Calculated properties

Formula & System & Theory & Remark & Result \\
\hline
amorphous Ga2O3 & Ga atom (bonded to 4 O; 3.34 Å from the defect) at interstitial H (charge -1; as a hydroxyl; nearest metals Ga at 2.4 Å, Ga at 2.5 Å, Ga at 2.7 Å, Ga at 3.3 Å and Ga at 3.3 Å) & LAK on r2SCAN geometries & such values missed their lab check; a learned potential made the glass; metals trap two of the electrons; includes a lasting rearrangement of the glass & C_Q (e²qQ/h) of ⁷¹Ga -19.2 MHz \\
amorphous ternary oxide containing indium and gallium in a mole ratio of 2 to 1 & Ga atom (neighbours O at 1.83, 1.87, 1.88 and 1.88 Å; nearest metal In at 3.07 Å; 2.28 Å from the defect) at an O vacancy (charge +2; the missing O was bonded to 2 In and 2 Ga; nearest metals Ga at 2.3 Å, Ga at 2.3 Å, In at 2.4 Å, In at 2.4 Å and In at 3.6 Å) & HSE06 on r2SCAN geometries & such values missed their lab check; a learned potential made the glass; the sign means little, as η is near 1 & C_Q (e²qQ/h) of ⁷¹Ga 19.4 MHz; ηQ 0.93 \\
amorphous In-Ga oxide (In:Ga = 3:1) & Ga atom (bonded to 4 O at 1.85 to 1.92 Å), defect-free, quenched sample 7 & r2SCAN with semicore states & such values missed their lab check; a learned potential made the glass & C_Q (e²qQ/h) of ⁷¹Ga 15.4 MHz \\
amorphous ternary oxide containing indium and gallium in a mole ratio of 1 to 5 & Ga atom (bonded to 4 O; to 5 O without the defect; 2.28 Å from the defect) at an O vacancy holding one H (charge +1; as H on metal; the missing O was bonded to 1 In and 2 Ga; nearest metals Ga at 1.7 Å, In at 2.1 Å, Ga at 2.3 Å, Ga at 3.2 Å and Ga at 3.4 Å) & LAK on r2SCAN geometries & such values missed their lab check; a learned potential made the glass & C_Q (e²qQ/h) of ⁷¹Ga 22.5 MHz \\
a-InGaZnO (In:Ga:Zn = 1:1:2) & Ga atom (bonded to 4 O; 3.52 Å from the defect) at an O vacancy holding one H (charge +1; as H on metal; the missing O was bonded to 1 Ga and 2 Zn; nearest metals Ga at 1.9 Å, Zn at 1.9 Å, Zn at 2.5 Å, Ga at 3.3 Å and Zn at 3.4 Å) & HSE06 on r2SCAN geometries & such values missed their lab check; a learned potential made the glass & C_Q (e²qQ/h) of ⁷¹Ga -21.7 MHz \\
a-InGaZnO (In:Ga:Zn = 3:2:1) & Ga atom (bonded to 4 O; 3.99 Å from the defect) at an O vacancy (charge +2; the missing O was bonded to 2 In, 1 Ga and 1 Zn; nearest metals Ga at 2.0 Å, In at 2.1 Å, Zn at 2.2 Å, In at 2.2 Å and In at 3.4 Å) & LAK on r2SCAN geometries & such values missed their lab check; a learned potential made the glass & C_Q (e²qQ/h) of ⁷¹Ga 9.9 MHz \\
amorphous In-Ga-Zn oxide (In:Ga:Zn = 1:2:1) & Ga atom (bonded to 5 O; 2.53 Å from the defect) at interstitial H (charge +1; as a hydroxyl; nearest metals Ga at 2.4 Å, Ga at 2.5 Å, Zn at 2.9 Å, In at 3.1 Å and Ga at 3.2 Å) & DFT-r2SCAN & such values missed their lab check; a learned potential made the glass & C_Q (e²qQ/h) of ⁷¹Ga -24.1 MHz; ηQ 0.66 \\
amorphous ternary oxide containing gallium and zinc in a mole ratio of 2 to 1 & Ga atom (bonded to 4 O at 1.85 to 1.89 Å), defect-free, quenched sample 8 & LAK on r2SCAN geometries & such values missed their lab check; a learned potential made the glass & C_Q (e²qQ/h) of ⁷¹Ga 13.8 MHz \\
amorphous Ga-Zn oxide (Ga:Zn = 1:1) & Ga atom (bonded to 4 O; 3.96 Å from the defect) at an O vacancy (charge 0; the missing O was bonded to 4 Zn; nearest metals Zn at 1.8 Å, Zn at 1.8 Å, Zn at 1.9 Å, Zn at 3.0 Å and Ga at 3.3 Å) & DFT-r2SCAN & such values missed their lab check; a learned potential made the glass; the sign means little, as η is near 1 & C_Q (e²qQ/h) of ⁷¹Ga -18.4 MHz; ηQ 0.94 \\
amorphous In-Ga-Zn oxide (In:Ga:Zn = 3:1:2) & Ga atom (bonded to 4 O; 2.88 Å from the defect) at an O vacancy with one H 2.8 Å away (charge -1; as H on metal; the missing O was bonded to 2 In, 1 Ga and 1 Zn; the metals nearest to the vacant site are In at 1.5 Å, In at 2.1 Å, Zn at 2.2 Å, Ga at 2.2 Å and Ga at 3.4 Å) & LAK on r2SCAN geometries & such values missed their lab check; a learned potential made the glass; metals trap two of the electrons, and in HSE06 such forms are almost never as stable as charge +1 & C_Q (e²qQ/h) of ⁷¹Ga 33.7 MHz \\
a-InGaZnO (In:Ga:Zn = 3:1:1) & Ga atom (bonded to 5 O at 1.86 to 2.01 Å), defect-free, quenched sample 7 & LAK on r2SCAN geometries & such values missed their lab check; a learned potential made the glass & C_Q (e²qQ/h) of ⁷¹Ga -9.7 MHz \\
amorphous ternary oxide containing indium and gallium in a mole ratio of 1 to 2 & Ga atom (bonded to 5 O; 2.85 Å from the defect) at an O vacancy holding two H (charge +2; as one H on metal and a hydroxyl; the missing O was bonded to 3 Ga; nearest metals Ga at 1.8 Å, Ga at 2.3 Å, Ga at 2.7 Å, Ga at 3.0 Å and Ga at 3.0 Å) & DFT-r2SCAN & such values missed their lab check; a learned potential made the glass & C_Q (e²qQ/h) of ⁷¹Ga -10.6 MHz; ηQ 0.77 \\